Crystal	System	Functional	Remark	Zn-C distance at the transition state (a bond that the reaction breaks) [Å]	Lower bound on the transition state's imaginary frequency [cm-1]
clean copper (111) surface	reaction ZnEt* → Zn* + Et* (further dissociation; following ZnEt2 → ZnEt* + Et*; the grafted Zn is bonded to three Cu of the surface), lateral cell area of 0.88 nm²	r2SCAN+rVV10	other bonds change too	2.51	85